Density: calculated and measured

rock-salt BaO: calculated: GGA-PBEsol 6.158 g/cm³; r²SCAN 5.98 g/cm³; PBE0 6.02 g/cm³; HSE 6.02 g/cm³; GGA-PBE 5.88 g/cm³ | experiment: 5.992 g/cm³ (cubic, single crystal, 298 K); 6.09 g/cm³ (halite, calculated from molar volume); 6.001 g/cm³ (rock salt, 296 K, X-ray density); 6.02 g/cm³ (halite type)
MgCu2-type EuAl2: calculated: GGA-PBEsol 5.448 g/cm³; r²SCAN 5.26 g/cm³ | experiment: 5.098 g/cm³ (X-ray density)
AlOCl (Pmmn): calculated: r²SCAN 2.83 g/cm³; SCAN 2.88 g/cm³; r2SCAN+rVV10 2.95 g/cm³; HSE 2.6 g/cm³; GGA-PBE 2.52 g/cm³ | experiment: 2.6 g/cm³ (powder, X-ray density, X-ray diffraction)
HgAl2S4 (I-4): calculated: HSE06+D3 4.21 g/cm³; r²SCAN 3.99 g/cm³; HSE 3.98 g/cm³; GGA-PBEsol 4.104 g/cm³; GGA-PBE 3.88 g/cm³ | experiment: 4.11 g/cm³ (tetragonal, chalcopyrite type, X-ray density); 4.08 g/cm³ (tetragonal, chalcopyrite type); 4 g/cm³